Calculated properties

When cubic MgMn2Zn [Fm-3m] is calculated with r2SCAN, the formation energy is 0.0 eV per atom.
We ran r²SCAN+rVV10 on monoclinic Mg3Se5Ti [P21/m] and found that its volume is 21 Å³ per atom.
When trigonal CrIn2O3 [P-3] is calculated with r²SCAN+U (remark: the magnetic order is undecided), the largest atomic moment is 2.46 μB, the magnetisation is 0.00 T, the size of the spin polarisation at Fermi level is 0.00 % and the lead of parallel spins over the best other order is -3 meV per magnetic atom.
We ran HSE06 on orthorhombic Cr2SSe2 [Pbcn] and found that its theoretical band gap is 0.9 eV.
When orthorhombic BaHf5Sn3 [Immm] (no spin) is calculated with r2SCAN, the volume is 25 Å³ per atom.
When tetragonal Co2Ga3Li2Pt5 [P4/nmm] is calculated with r2SCAN (remark: the magnetic order is undecided), the magnetic moment is 0.3 μB per atom.
We ran r2SCAN on monoclinic Co2RuY2 [C2/c] and found that its density is 7.03 g/cm³, its energy above competing phases is 32 meV/atom, its cohesive energy is 4.99 eV/atom and its states at Fermi level is 0.67 per eV per atom.
We ran r²SCAN+rVV10 on trigonal In2O5Sn2 [P-3m1] and found that its volume is 14 Å³ per atom.